Simulation summary

The (0001) surface of GdBi5Ge6Te15 (space group P31m) was studied in r2SCAN+rVV10, where its surface energy equals 0.15 J/m2.
BaReO4 (space group Cmcm) was studied in r2SCAN meta-GGA, where its largest atomic moment equals 0.13 μB, its magnetisation equals 0.00 T, its size of the spin polarisation at Fermi level equals 0.00 % and its lead of parallel spins over the best other order equals -6 meV per magnetic atom.
Within r2SCAN meta-GGA, CsTi6C4O4 (space group P2_1/m) is found to have a formation energy of -1.93 eV/atom.
Within r2SCAN meta-GGA, a Cu3Sn(30-31) slab (space group P6_3/mmc) is found to have a work function of 4.55 eV.
Within r2SCAN+rVV10, a LiPd2Al(213) slab (space group I4/mmm) is found to have a surface energy of 1.61 J/m2.
a Ho3Ga5(111) slab (space group Cmcm) was studied in r2SCAN meta-GGA, where its work function equals 3.33 eV.
Within r2SCAN+rVV10, CdGa2SiAs4 (space group I-42m) is found to have a theoretical least direct gap of 0.83 eV.
Within r2SCAN meta-GGA, skutterudite Sn3Ir2S3 is found to have a bulk modulus of 114 GPa.
Within HSE06 hybrid DFT, MgZn2WO6 (space group R3) is found to have a theoretical least direct gap of 4.51 eV and a theoretical band gap with spin-orbit coupling of 4.12 eV.
Within r2SCAN+rVV10, Nb5MoTe4 (space group Cmmm) is found to have a magnetic moment of 0.00 μB/atom.
Rb24La7ReO24 (space group Pm) was studied in r2SCANh, where its theoretical band gap equals 0.73 eV.
Within r2SCAN meta-GGA, a CaTb2S4(213) slab (space group I-42d) (remark: perhaps lowered by a distortion) is found to have a surface energy of 0.80 J/m2.
CdSc8In22TcS48 (space group R3) was studied in r2SCAN meta-GGA, where its shear modulus equals 29 GPa and its Young's modulus equals 77 GPa.
PbCu16In8B7HSe31 (space group P1) was studied in r2SCANh, where its volume equals 20.7 Å³/atom.
Within r2SCAN meta-GGA, RhZnSb (space group F-43m) is found to have a bulk modulus of 127 GPa.
Within r2SCAN meta-GGA, a TiW2Au(210) slab (space group P4_2/mmc) is found to have a surface energy of 2.62 J/m2.
Within r2SCAN meta-GGA, the (111) surface of Zn4TeO7 (space group F-43m) (remark: may be polar) is found to have a surface energy of 1.08 J/m2.
CuNiVO4 (space group Cmcm) was studied in HSE06 hybrid DFT, where its theoretical least direct gap equals 2.82 eV.
A neutral Mg vacancy in chalcopyrite MgSiP2 (space group I-42d) (Mg-rich) was studied in r2SCAN meta-GGA, where its formation energy equals 4.29 eV.
Within an estimate of Ce³⁺'s light (r2SCAN+U ΔSCF and a learned potential's force constants), CaGeN2 (space group Pca2_1) is found to have an estimated Stokes shift of Ce³⁺ of 0.30 eV and an estimated width of each of Ce³⁺'s two emission bands at 300 K of 226 meV.
BaSrInTaO6 (space group R3) was studied in r2SCAN meta-GGA, where its volume equals 13.9 Å³/atom.
Within DD-r2SCANH with spin-orbit coupling, KAcO2 (space group R-3m) is found to have a theoretical band gap of 5.70 eV.
Within r2SCAN+rVV10, Cu2TeS3 (space group Cc) is found to have a bulk modulus of 59 GPa.
a NiRh2Bi6(11-1) slab (space group P2_1/c) (without spin polarization) was studied in r2SCAN meta-GGA, where its surface energy equals 0.73 J/m2.